PET-OMat-S (machine-learned potential) predicts that AuLaBa2 in No. 59 has a bulk modulus of 16 GPa.
MACE-MPA-0 (machine-learned potential) gives GaIn5S8 in No. 82 a bulk modulus of 41 GPa.
PBEsol predicts that CsNa2Sb in Fm-3m has a bulk modulus of 19 GPa.
PBEsol gives Al3CuNiPdY3 in No. 174 a bulk modulus of 97 GPa.
r²SCAN predicts that Ga2In2PSb3 in No. 115 (on the lattice of In2Al2PSb3) has a bulk modulus of 51 GPa.
r²SCAN gives Hf5C4N in Immm a bulk modulus of 253 GPa.
PET-OMat-S (machine-learned potential) predicts that Pd2RuV in No. 123 has a bulk modulus of 213 GPa.
SevenNet-l3i5 (machine-learned potential) predicts that Ta3Ti in No. 225 has a bulk modulus of 169 GPa.
PET-MAD-S 1.6 (machine-learned potential) gives MgSn2As2 in R-3m a bulk modulus of 44 GPa.
PET-OMat-S (machine-learned potential) gives Mo3Ti2Zr2N7 in No. 160 a bulk modulus of 269 GPa.
r²SCAN predicts that SnIrRuMg in No. 216 has a bulk modulus of 189 GPa.
PET-OMat-S (machine-learned potential) gives Ta2PdO6 in No. 136 a bulk modulus of 188 GPa.